Task: estimate the rVV10 result for Ba2AuSb [#123].
Answer: density of states within about 0.2 eV of the Fermi energy 0.364 states/eV per atom and mean Fermi speed 4.795 10⁵ m/s